Simulation summary

Compound & Space group & System & Functional & Thermal expansion anisotropy (α$_{max}$ − α$_{min}$ along the cell axes) from 300 K to 800 K in MD with a DFT-corrected potential [ppm/K] \\
\hline
AlVO4 & P-1 & temperature: 800 & PET-MAD corrected by r²SCAN & 3.3 \\